Calculated properties

r2SCAN predicts that B bound to the Al vacancy in ScAl [Pm-3m, #221] (B coordinated by 8 Sc and 6 Al) has a shortest B-Sc distance of 2.74 Å, a shortest B-Al distance of 3.47 Å and a distance of B from the nearest ideal Al site (a vacated one) of 0.00 Å.